compound, symmetry, case, functional, result
Mg2AgZn2Hg intermetallic, "C2/m, no. 12", biaxially strained by +0.75% in the (001) plane, WC, electronic DOS in a window of about ±0.2 eV centered on the Fermi energy 0.269 states/eV per atom
BaSrAg2Ga2, P-3m1, -, DFT (PBEsol), electronic DOS in a window of about ±0.2 eV centered on the Fermi energy 0.863 states/eV per atom; Voigt–Reuss–Hill shear modulus 12.83 GPa; VRH-averaged elastic modulus E 34.93 GPa; elastic stiffness coefficient c11 73.94 GPa; elastic stiffness coefficient c12 42.79 GPa; elastic stiffness coefficient c13 34.29 GPa
WMoIrCo intermetallic, "Pmmm, no. 47", -, DFT (PBEsol), electronic DOS in a window of about ±0.2 eV centered on the Fermi energy 0.556 states/eV per atom; mean carrier speed at the Fermi energy 5.827 10⁵ m/s
Al1 Mn1 Si1, "P4_2/mmc, no. 131", -, AM05, electronic DOS in a window of about ±0.2 eV centered on the Fermi energy 0.531 states/eV per atom; degree of spin polarisation around E_F -4.39 %; largest single-site spin moment (m_max) 0.963 μ_B
La2RhCuC (lanthanum rhodium copper carbide), "P4/mmm, no. 123", at the lattice parameters of La2RhAuC, DFT (PBEsol), "electronic DOS in a window of about ±0.2 eV centered on the Fermi energy 0.479 states/eV per atom; intraband plasma frequency ω_p (isotropic average) 3.864 eV; basal-plane Drude plasma energy ħω_p 3.661 eV; Drude plasma energy ħω_p along the c axis 4.239 eV; direction-averaged resistivity scaling figure of merit (ρ_0λ) 18.26 10⁻¹⁶ Ω m²; bulk resistivity × MFP, basal plane 19.70 10⁻¹⁶ Ω m²"
CaPtCu4 intermetallic, "P-6m2, no. 187", -, r2SCAN meta-GGA, "electronic DOS in a window of about ±0.2 eV centered on the Fermi energy 0.280 states/eV per atom; intraband plasma frequency ω_p (isotropic average) 4.918 eV; basal-plane Drude plasma energy ħω_p 4.731 eV; Drude plasma energy ħω_p along the c axis 5.271 eV; direction-averaged resistivity scaling figure of merit (ρ_0λ) 14.83 10⁻¹⁶ Ω m²; bulk resistivity × MFP, basal plane 15.99 10⁻¹⁶ Ω m²"
CaPdZnGa intermetallic, "R3m, no. 160", -, TASK, electronic DOS in a window of about ±0.2 eV centered on the Fermi energy 0.420 states/eV per atom; mean carrier speed at the Fermi energy 6.982 10⁵ m/s
Mg3Ga, I4/mmm, -, TASK, electronic DOS in a window of about ±0.2 eV centered on the Fermi energy 0.329 states/eV per atom; mean carrier speed at the Fermi energy 10.13 10⁵ m/s
Ca3Si5 (calcium silicide), "P-62m, no. 189", -, HSE06 hybrid DFT, electronic DOS in a window of about ±0.2 eV centered on the Fermi energy 0.309 states/eV per atom; Voigt–Reuss–Hill shear modulus 41.20 GPa; VRH-averaged elastic modulus E 97.99 GPa; elastic stiffness coefficient c11 114.0 GPa; elastic stiffness coefficient c12 21.25 GPa; elastic stiffness coefficient c13 25.95 GPa
As2 Lu3 S1, "P-3m1, no. 164", at the lattice parameters of Sc3As2S, DFT-LDA, electronic DOS in a window of about ±0.2 eV centered on the Fermi energy 0.215 states/eV per atom
Mg2Zr2Al, I4/mmm, -, r2SCAN meta-GGA, electronic DOS in a window of about ±0.2 eV centered on the Fermi energy 0.601 states/eV per atom
AuGa intermetallic, "P6_3/mmc, no. 194", at the lattice parameters of AuSn, HSE06 hybrid DFT, electronic DOS in a window of about ±0.2 eV centered on the Fermi energy 0.501 states/eV per atom; mean carrier speed at the Fermi energy 8.187 10⁵ m/s
C1 Si5, "I-4m2, no. 119", biaxially strained by +1.5% in the (001) plane, OFR2, electronic DOS in a window of about ±0.2 eV centered on the Fermi energy 0.035 states/eV per atom; energy relative to the unstrained structure 4.423 meV atom⁻¹; avg. in-plane stress (+ = tension) 3.008 GPa
HfTaNbC3 (hafnium tantalum niobium carbide), "Imm2, no. 44", "-1.5% [100] uniaxial strain, lateral dimensions fixed", HSE06 hybrid DFT, "electronic DOS in a window of about ±0.2 eV centered on the Fermi energy 0.246 states/eV per atom; energy relative to the unstrained structure 5.074 meV atom⁻¹; σ (uniaxial, tension positive) -9.623 GPa"
TaMo2, P4/mmm, -, HISS, electronic DOS in a window of about ±0.2 eV centered on the Fermi energy 0.393 states/eV per atom
CaCuIn2 intermetallic, "Cmcm, no. 63", -, HSE06 hybrid DFT, electronic DOS in a window of about ±0.2 eV centered on the Fermi energy 0.267 states/eV per atom